Computed values

Sr4CaCdN2Bi2 [P4/mmm] was studied in BEEF-vdW, where its G_Hill equals 34.74 GPa, its VRH-averaged elastic modulus E equals 82.66 GPa, its C11 equals 86.37 GPa, its C12 equals 14.92 GPa, its C13 equals 26.77 GPa and its C33 equals 91.41 GPa.

Within r2SCAN meta-GGA, a (10-10) surface slab of Ga3RhY2 (about 14 Å thick (on the ordered crystal's own axes), with Al for the outermost Ga) is found to have a work function of 3.1 eV.

Within HSE06 hybrid DFT, a neutral native Ge interstitial (Ge_i) in AlYGe2O7 [C2] (33-atom cell) is found to have a calculated largest eigenvalue gap in the neighborhood of the Fermi level of 3.280 eV and a calculated energy gap between occupied and unoccupied states of 3.280 eV.

Substitutional Mo on the Al site (Mo_Al) in cubic AlN [F-43m] (1 in 16) was studied in GGA-PBEsol, where its energy of substitution equals 5.5 eV.

The (11-20) surface of HfZrBiSb [P-3m1] (4.1 Å film) was studied in r2SCAN meta-GGA, where its electronic density of states near the Fermi level (within about 0.2 eV) equals 0.616 states/eV per atom.

Al3Pd2RhZr3(10-10) [P-62m] (6.2 Å film) was studied in r²SCAN+rVV10, where its work function equals 3.6 eV.

Within GAM, TaZrSi(001) [I4/mmm] (7.3 Å film) (remark: doubtful) is found to have an electronic density of states near the Fermi level (within about 0.2 eV) of 0.638 states/eV per atom.

Substitutional In on the Zn site (In_Zn) in ZnO2 [Pa-3] (1 in 16) was studied in r2SCAN meta-GGA, where its total magnetization of the cell equals 1 μ_B and its maximum site-projected spin moment equals 0.463 μ_B.

Within HSE12s, Al2ZnNi2 [P4/mbm] is found to have an electronic density of states near the Fermi level (within about 0.4 eV) of 0.155 states/eV per atom, a G_Hill of 82.58 GPa, a VRH-averaged elastic modulus E of 207.3 GPa, a C11 of 249.5 GPa, a C12 of 85.44 GPa and a C13 of 97.39 GPa.

Ti5Ge(010) [Cmmm] (12.7 Å film) was studied in r2SCAN meta-GGA, where its surface energy per unit area equals 2.2 J m⁻².

Within B3LYP, substitutional Ge on the O site (Ge_O) (site 5 of 5) in β-V2O5 (1 in 20) (remark: doubtful) is found to have a calculated largest eigenvalue gap in the neighborhood of the Fermi level of 1.254 eV. As measured, undoped V2O5 (Pmmn) has a band gap of 2.23 eV.

MgLaRhSi2 [I-4m2] was studied in PET-OMat-S (machine-learned potential), where its volume equals 19 Å³/atom.

Within PET-MAD-S 1.6 (machine-learned potential), substitutional Ta on the Y site (Ta_Y) in Y2BaS3 [P-3m1] (1 in 8) is found to have an energy of substitution of 3.8 eV.

A (110) surface slab of Mo2Ti (about 11 Å thick) was studied in HSE06 hybrid DFT, where its electronic density of states near the Fermi level (within about 0.2 eV) equals 0.659 states/eV per atom.

GaRuIn [Cmcm] was studied in PBEsol+DMFT, where its maximum PM-phase persistent d-shell moment equals 0.121 μ_B, its largest instantaneous d-shell magnetic moment equals 1.460 μ_B and its QP mass enhancement equals 1.153.

Within GGA-PBEsol, substitutional Li on the Ga site (Li_Ga) (site 2 of 2) in SnGa3Ag12 [P4/mmm] (1 in 6) (remark: doubtful: the k-mesh, or the interpolation on it, may be too coarse) is found to have an electronic density of states near the Fermi level (within about 0.4 eV) of 0.333 states/eV per atom.